YPt<sub>2</sub>Ga<sub>2</sub> [P4/nmm] | r2SCAN | shear modulus μ 27.0 GPa | modulus of elasticity 76.3 GPa | Poisson's ratio ν 0.41 | crystal density 11.3 g/cm^3 | bulk modulus 144 GPa | A^U 5.8
Ag2S [Cmcm] | r2SCAN | shear modulus μ 9.3 GPa | modulus of elasticity 25.7 GPa | Poisson's ratio ν 0.38 | crystal density 6.73 g/cm^3 | bulk modulus 25.6 GPa | A^U 2.4; vs measured: Ag2S (beta): density 7.32 g/cm³ (298 K)
MgPd<sub>4</sub>Zn<sub>8</sub> [I4/mmm] | r2SCAN | shear modulus μ 36.8 GPa | modulus of elasticity 99.3 GPa | Poisson's ratio ν 0.35 | crystal density 8.05 g/cm^3 | bulk modulus 110 GPa | A^U 1.3
Ta<sub>4</sub>NiGa [P4/mcc] | r2SCAN | shear modulus μ 133 GPa | modulus of elasticity 330 GPa | Poisson's ratio ν 0.24 | crystal density 14.6 g/cm^3 | bulk modulus 214 GPa | A^U 0.05
Na<sub>6</sub>SnI<sub>8</sub> [Fm-3m] | r²SCAN+rVV10 | shear modulus μ 9.6 GPa | modulus of elasticity 24.2 GPa | Poisson's ratio ν 0.26 | crystal density 4.05 g/cm^3 | bulk modulus 16.6 GPa | A^U 0.46
CrFe2SnC [C2/m] | r2SCAN | shear modulus μ 77.7 GPa | modulus of elasticity 194 GPa | Poisson's ratio ν 0.25 | crystal density 7.68 g/cm^3 | bulk modulus 125 GPa | A^U 0.36
Ba<sub>2</sub>CoRhO<sub>6</sub> [I4/mmm] | r²SCAN+U | shear modulus μ 79.6 GPa | modulus of elasticity 202 GPa | Poisson's ratio ν 0.27 | crystal density 6.89 g/cm^3 | bulk modulus 144 GPa | A^U 0.35
HF (hydrogen fluoride) [Cmcm] | r²SCAN+rVV10 | shear modulus μ 9.7 GPa | modulus of elasticity 24.7 GPa | Poisson's ratio ν 0.28 | crystal density 2.00 g/cm^3 | bulk modulus 16.5 GPa | A^U 2.2; vs measured: density 1.663 g/cm³ (orthorhombic, 148 K)